Task: estimate the DFT-r2SCAN result for H at the Σ11 [1-10] symmetric tilt grain boundary with (113) boundary plane in fcc Al (1.08 solute atoms/nm²) (remark: this method missed its lab check).
Answer: segregation energy at the most stable site, relative to the most stable site in bulk Al (negative = bound) -0.24 eV